Calculations on Sc2SnTe4 in C2/m with r2SCAN+rVV10 yield a G-modulus of 21.1 GPa, an elastic modulus (E) of 53.7 GPa, a Poisson's coefficient ν of 0.27, a crystal density of 5.37 g/cc, a bulk modulus of 39.2 GPa and an elastic anisotropy (universal index) of 0.11.
With r2SCAN+U shifted to the HSE06 gap, we obtain for CoPuF5 in C2/c a RI at 589 nm (vibration direction 7° from b) of 1.50, a n (λ = 589 nm, E at 7° to c) of 1.51 and an index of refraction for 589 nm light polarized perpendicular to the bc-plane of 1.54.
With r2SCAN meta-GGA, we obtain for MnFe3 in #225 an absorption cross section per unit volume of a small sphere in water from 400 to 700 nm of 17 μm²/μm³ and an absorption cross section per unit volume of a small sphere in water from 700 to 1350 nm of 7.6 μm²/μm³.
Calculations on InGa4S7 in #31 with r2SCAN+rVV10 yield a CBM effective mass of 3.60 m0.
Calculations on SrPt5Ga3 in #63 with r2SCAN meta-GGA yield an avg. Bader vol. (Sr) of 19.7 Å3, an avg. Bader vol. (Pt) of 21.6 Å3 and an avg. Bader vol. (Ga) of 13.0 Å3.
With r2SCAN meta-GGA, we obtain for Zr4SnSb7 in Pm an avg. Bader vol. (Zr) of 15.8 Å3, an avg. Bader vol. (Sn) of 24.5 Å3 and an avg. Bader vol. (Sb) of 28.9 Å3.
Calculations on C2H2F3NO in P212121 with r2SCAN+rVV10 yield an n-type DOS effective mass of 16 m0, a 300 K effective density of conduction-band states N_C of 1.6e+21 cm⁻³, a gap to the next-higher conduction band of 0.00 eV, a m_h* of 16 m0, a valence band DOS mass of 24 m0 and a 300 K effective density of valence-band states N_V of 3e+21 cm⁻³.
Calculations on MgMnSbO6 in #163 with r2SCAN+U yield a volume per atom of 10.7 Å³ per atom.
Calculations on Y3Ag4Ge4 in #71 with r2SCAN meta-GGA yield an avg. Bader vol. (Y) of 16.3 Å3, an avg. Bader vol. (Ag) of 20.0 Å3 and an avg. Bader vol. (Ge) of 23.0 Å3.
With r2SCAN meta-GGA, we obtain for Sr2CuTaO6 in #12 an n-type DOS effective mass of 2.2 m0, a 300 K effective density of conduction-band states N_C of 8e+19 cm⁻³, a gap to the next-higher conduction band of 4.08 eV, a m_h* of 1.3 m0, a valence band DOS mass of 4.6 m0 and a 300 K effective density of valence-band states N_V of 2.5e+20 cm⁻³.
Calculations on LaYb4O(BO3)3 in #8 with r2SCAN meta-GGA yield a La 5d orbital occupancy per atom of 1.2, a centre of gravity of the occupied La 5d states with respect to the top of the valence band of -6.73 eV, a La 4f orbital occupancy per atom of 0.2, a centre of gravity of the occupied La 4f states with respect to the top of the valence band of -5.10 eV, an Yb 5d orbital occupancy per atom of 0.9 and a centre of gravity of the occupied Yb 5d states with respect to the top of the valence band of -7.21 eV.
Calculations on Sr2CoPdO6 in #2 with r2SCAN+U yield a single-crystal elastic constant C24 of 14.1 GPa, a single-crystal elastic constant C25 of 1.7 GPa, a single-crystal elastic constant C26 of 0.6 GPa, a single-crystal elastic constant C34 of 12.9 GPa, a single-crystal elastic constant C35 of -1.8 GPa and a single-crystal elastic constant C36 of -5.0 GPa.
Calculations on Cs2KAcBr6 in #14 with r2SCAN+rVV10 yield an avg. Bader vol. (Cs) of 40.8 Å3, an avg. Bader vol. (K) of 21.2 Å3, an avg. Bader vol. (Ac) of 25.2 Å3 and an avg. Bader vol. (Br) of 46.6 Å3.
With r2SCAN meta-GGA, we obtain for cadmium tetraphosphide in #14 a mean atoms-in-molecules (AIM) charge on Cd of 0.76 e and a mean atoms-in-molecules (AIM) charge on P of -0.19 e.
Calculations on CH2N4O in #92 with r2SCAN+rVV10 yield an electric field gradient V_zz at C of 1.62 ×10²¹ V/m², a C quadrupolar asymmetry parameter η_Q of 0.49, an electric field gradient V_zz at H of 2.51 ×10²¹ V/m², a H quadrupolar asymmetry parameter η_Q of 0.19, a magnitude of C_Q(H) of 0.173 MHz and a highest-frequency H NQR line of 0.138 MHz.
With r2SCAN meta-GGA, we obtain for Cu12GaGe3 in #123 a formation energy per atom of 0.00 eV per atom.
Calculations on Rb3NdTm2O6 in #12 with r2SCAN meta-GGA yield a volume per atom of 17.2 Å³ per atom.
With r2SCAN+rVV10, we obtain for RbErBeSe3 in #63 (remark: 4f levels left out) a ΔE_hull of 26 meV per atom and a crystal density of 5.21 g/cc.
Calculations on NH4Te2 in #121 with r2SCAN+rVV10 yield a magnitude of C_Q(H) of 0.209 MHz, a highest-frequency H NQR line of 0.158 MHz, an electric field gradient V_zz at Te of -69.1 ×10²¹ V/m² and a Te quadrupolar asymmetry parameter η_Q of 0.00.
With r2SCAN meta-GGA, we obtain for Sr2CeBiO6 in #14 a Ce 5d orbital occupancy per atom of 1.5, an occupied Ce 5d band centre relative to E_F of -3.87 eV, a Ce 4f orbital occupancy per atom of 0.9, an occupied Ce 4f band centre relative to E_F of -2.43 eV, a Bi 6s orbital occupancy per atom of 1.5 and an occupied Bi 6s band centre relative to E_F of -9.11 eV.
Calculations on K3CuNi2F9 in C2/m with HSE06 hybrid DFT yield a calculated smallest valence-to-conduction band separation at the same k-point of 4.38 eV.
Calculations on Ba3ZrRu2O9 in #194 with r2SCAN meta-GGA yield a Fermi-level DOS projected onto Ba 5d orbitals (per eV per Ba atom) of 0.041, a Fermi-level DOS projected onto Zr 4d orbitals (per eV per Zr atom) of 0.081, a Fermi-level DOS projected onto Ru 4d orbitals (per eV per Ru atom) of 1.35 and a Fermi-level DOS projected onto O 2p orbitals (per eV per O atom) of 0.14.
With r2SCAN+rVV10, we obtain for BaIn2Se2S2 in Cccm a G-modulus of 18.3 GPa, an elastic modulus (E) of 46.4 GPa, a Poisson's coefficient ν of 0.27, a crystal density of 4.73 g/cc, a bulk modulus of 31.8 GPa and an elastic anisotropy (universal index) of 0.42.
With r2SCAN meta-GGA, we obtain for Ba4Nb2TeO12 in #160 a ΔE_hull of 1 meV per atom, a crystal binding energy relative to isolated atoms of 5.84 eV per atom, a crystal density of 6.37 g/cc and a formation energy E_f calculated with spin–orbit coupling (SOC) of -2.817 eV per atom.
With r2SCAN meta-GGA, we obtain for orthorhombic copper germanium selenide in #44 an absorption cross section per unit volume of a small sphere in water from 400 to 700 nm of 10 μm²/μm³ and an absorption cross section per unit volume of a small sphere in water from 700 to 1350 nm of 6.1 μm²/μm³.
With r2SCAN meta-GGA, we obtain for PrAl2Si2 in P-3m1 a Fermi-level DOS projected onto Pr 5d orbitals (per eV per Pr atom) of 0.82, a Fermi-level DOS projected onto Al 3p orbitals (per eV per Al atom) of 0.13 and a Fermi-level DOS projected onto Si 3p orbitals (per eV per Si atom) of 0.12.
With r2SCAN meta-GGA, we obtain for SrMg3Cu2 in P6/mmm a B/G ratio of 2.19, a longitudinal sound velocity v_L of 4.50 km s⁻¹, a transverse acoustic velocity of 2.40 km s⁻¹, a Debye sound velocity v_D of 2.68 km s⁻¹, a Debye temperature of 285 K and a theoretical minimum κ_L of 0.66 W/(m K).
Calculations on ScMg5Rh6 in #65 with r2SCAN meta-GGA yield a resistivity × MFP, worst axis of 10.6 ×10⁻¹⁶ Ω m².
With r2SCAN+rVV10, we obtain for Hf3Te4 in #176 an avg. Bader vol. (Hf) of 15.7 Å3 and an avg. Bader vol. (Te) of 36.0 Å3.
Calculations on iron tungstate in #65 with r2SCAN+U yield a magnetic moment of 0.00 μB/atom.
With r2SCAN meta-GGA, we obtain for SrFe4Sn6 in #42 an electronic density of states at the Fermi level N(E_F) of 0.40 per eV per atom.
Calculations on SrSeBr in Cmce with r2SCAN+rVV10 yield a reflectance at a wavelength of 450 nm of 33 %, a reflectance at a wavelength of 550 nm of 36 %, a reflectance at a wavelength of 633 nm of 36 % and a reflectance at a wavelength of 650 nm of 36 %.